Computed values

1. BiO (R-3m): DFT (LDA) magnetic moment 0.00 μB/atom
2. NaTaOCl4 (C2): r2SCAN+rVV10 (remark: without LO-TO splitting) highest-frequency Γ mode without LO–TO splitting 519 cm⁻¹